Simulation summary

Formula; Symmetry; Functional; Remark; ΔHf [eV/atom]
Sr2ZrTiO6; #38; PBE; doubtful: it includes the strain energy of another functional's geometry; -3.17